| compound | space group | system | theory | remark | result |
|---|---|---|---|---|---|
| Pt4O4SeS3 | P3m1 | sheet, 1 layer | DFT (LDA) | doubtful | EA 4.5 eV |
| Ba4Mg2In2Si3Ge | Fmm2 | - | DFT-PBEsol | - | average DOS within approximately ±0.4 eV of the Fermi level 0.489 states/eV per atom |